{"compound": "AlB2N2P", "space_group": "I-4m2", "method": "vdW-DF3-opt1", "calculated smallest direct gap [eV]": 1.264}
{"compound": "SnZn2GeO6", "space_group": "R3", "method": "hybrid DFT (HSE06)", "calculated smallest direct gap [eV]": 3.929}
{"compound": "In3Al2Sb2As3", "space_group": "R3m", "method": "r²SCAN0+SOC", "calculated smallest direct gap [eV]": 0.850}
{"compound": "SnInS3", "space_group": "P-31m", "method": "r²SCAN+D3(BJ)", "calculated smallest direct gap [eV]": 1.413}
{"compound": "HfY2O5", "space_group": "Cmcm", "system": "at the lattice parameters of La2HfO5", "method": "hybrid DFT (HSE06)", "calculated smallest direct gap [eV]": 5.372}
{"compound": "AsSeI", "space_group": "P21/m", "method": "CAM-B3LYP", "calculated smallest direct gap [eV]": 4.028}
{"compound": "AlGaSb2", "space_group": "R3m", "method": "DFT (PBEsol)", "remark": "doubtful: the gap is so narrow that the bands may be crossed or inverted", "calculated smallest direct gap [eV]": 0.698}
{"compound": "GeSiN2O", "space_group": "Cm", "system": "(001) biaxial strain, ε_∥ = +1.5%, ε_⊥ = 0", "method": "BLYP", "calculated smallest direct gap [eV]": 3.629}
{"compound": "Al3Ga2P5", "space_group": "R3m", "system": "P = 1 GPa", "method": "DFT (LDA)", "calculated smallest direct gap [eV]": 1.966}
{"compound": "SbNO", "space_group": "Cc", "method": "B1WC", "calculated smallest direct gap [eV]": 2.987}
{"compound": "Sn2TiHfC4", "space_group": "P3m1", "system": "-3% biaxial strain parallel to (11-20)", "method": "hybrid DFT (HSE06)", "calculated smallest direct gap [eV]": 2.033}
{"compound": "CuYBaSe3", "space_group": "Cmcm", "system": "-3% biaxial strain parallel to (001)", "method": "r²SCAN+D3(BJ)-ATM+SOC", "calculated smallest direct gap [eV]": 1.346}